NbBeSi (Pnma) by r²SCAN -> formation energy -0.49 eV per atom
La₃Sn₂I (C2/m) by PBE -> formation energy -0.92 eV per atom
ZrBr (P3m1) by r2SCAN+rVV10 -> formation energy -1.13 eV per atom
BaZnSe₂ (Pnma) by r2SCAN+rVV10 -> formation energy -1.58 eV per atom
Cs3Al4Rh2F21 (C2221) by r2SCAN+rVV10 -> formation energy -3.19 eV per atom
BiThTe (P4/nmm) by r²SCAN -> formation energy -1.07 eV per atom
rhombohedral BiI₃ by r2SCAN+rVV10 -> formation energy -0.51 eV per atom; vs expt.: formation enthalpy = -151 kJ/mol (298 K)
BaMnCr₂O₈ (C2/m) by r²SCAN -> formation energy -2.27 eV per atom